Q: What does r2SCAN+rVV10 give for a surface Ga atom (bonded to 3 N, and to O of the adsorbate; level with the adsorbate-free surface's top heavy atom) beside intact adsorbed CoCp(CO)2 on clean GaN(10$\bar{1}$0) surface (at a coverage of 1.01/nm²)?
A: The distance from Ga to its nearest bonded N neighbour is 1.86 Å, the largest bond length d(Ga–N) is 1.94 Å and the Ga(surface)-O(adsorbate) bond distance is 2.15 Å.